Computed values

Within LDA (VWN), Cu2HfZr2S8 in C2/m is found to have a mean density of states in a window of roughly ±0.4 eV centred on EF of 0.402 states/eV per atom.